[LDA (VWN)] PuPt (Pm-3m): near-Fermi-level density of states (DOS, window half-width ≈ 0.2 eV) = 3.749 states/eV per atom, ⟨v_F⟩ = 1.420 10⁵ m/s, spin polarisation in the vicinity of the Fermi level = 88.21 %, largest on-site spin moment = 4.827 Bohr magnetons
[DFT-PBEsol] Ni4Au3 (I4/mmm): near-Fermi-level density of states (DOS, window half-width ≈ 0.2 eV) = 1.231 states/eV per atom, spin polarisation in the vicinity of the Fermi level = -68.08 %, largest on-site spin moment = 0.533 Bohr magnetons
[DFT-PBEsol] KHg4Bi3 (P4/mmm): near-Fermi-level density of states (DOS, window half-width ≈ 0.2 eV) = 0.427 states/eV per atom
[mBEEF] TaPt (Pm-3m), on the lattice of TaCo: near-Fermi-level density of states (DOS, window half-width ≈ 0.2 eV) = 1.103 states/eV per atom, ⟨v_F⟩ = 5.791 10⁵ m/s
[DFT-PBEsol] Ga3Al2N4P (R3m), +2.4% strain along [0001], no Poisson relaxation: near-Fermi-level density of states (DOS, window half-width ≈ 0.2 eV) = 0.108 states/eV per atom, energy relative to the unstrained structure = 7.326 meV/atom, stress along the uniaxial loading direction (positive for tension) = 7.464 GPa
[DFT (LDA)] CaScSb2 (I4/mmm): near-Fermi-level density of states (DOS, window half-width ≈ 0.2 eV) = 0.770 states/eV per atom
[r²SCAN+D3(BJ)] TaTi2Se4Te2 (P3m1), ε_biax = +1% in the (0001) plane (remark: doubtful: the average over energy may be far from the value at the Fermi level itself, and can even change the other way): near-Fermi-level density of states (DOS, window half-width ≈ 0.2 eV) = 0.713 states/eV per atom
[LDA+SOC] TiMnAs (P-62m), spins up-up-down (remark: doubtful: the average over energy may be far from the value at the Fermi level itself, and can even change the other way): near-Fermi-level density of states (DOS, window half-width ≈ 0.2 eV) = 0.657 states/eV per atom